Computed values

TaIr2Ni (P4/mmm) by DFT-r2SCAN → density ρ 18.47 g/cc, ⟨d_NN⟩ 2.686 Å, a 3.892 Å, unit cell dimension c 3.704 Å, ⟨d_NN⟩ (Ir site, 12-fold coordination) 2.708 Å
YRhInGa4 (P4/mmm) by DFT-r2SCAN → density ρ 7.362 g/cc, ⟨d_NN⟩ 2.697 Å, a 4.396 Å, unit cell dimension c 6.833 Å, ⟨d_NN⟩ (Rh site, 8-fold coordination) 2.558 Å
La6SbAs2Te3 (C2/m, monoclinic) by DFT-r2SCAN → density ρ 6.268 g/cc, ⟨d_NN⟩ 3.153 Å, a 14.31 Å, lattice parameter b 6.411 Å, unit cell dimension c 9.055 Å, cell angle beta (conventional cell) 108.4 °
NaAlSe2S (Cm) by DFT-r2SCAN → density ρ 3.353 g/cc, ⟨d_NN⟩ 2.429 Å, a 8.408 Å, lattice parameter b 8.327 Å, unit cell dimension c 3.807 Å, cell angle beta (conventional cell) 116.9 °
MoBiN3 (Pmc21, orthorhombic) by DFT-HSE06 → density ρ 8.138 g/cc, ⟨d_NN⟩ 1.907 Å, a 3.699 Å, lattice parameter b 5.933 Å, unit cell dimension c 6.452 Å, ⟨d_NN⟩ (Bi site, 8-fold coordination) 2.683 Å
Al4PAs2Sb (R3m, rhombohedral) by DFT-r2SCAN → density ρ 3.580 g/cc, ⟨d_NN⟩ 2.454 Å, a 4.064 Å, unit cell dimension c 39.95 Å, ⟨d_NN⟩ (Al site, 4-fold coordination) 2.494 Å
VZrTa2N4 (P4mm, tetragonal) by DFT-r2SCAN (remark: not the ground state; doubtful) → density ρ 10.96 g/cc, ⟨d_NN⟩ 2.153 Å, a 3.075 Å, unit cell dimension c 8.971 Å, ⟨d_NN⟩ (Zr site, 6-fold coordination) 2.222 Å
Pd6Au2CdAg3 (I4mm) by DFT-r2SCAN → density ρ 12.54 g/cc, ⟨d_NN⟩ 2.814 Å, a 4.087 Å, unit cell dimension c 23.28 Å, ⟨d_NN⟩ (Ag site, 12-fold coordination) 2.840 Å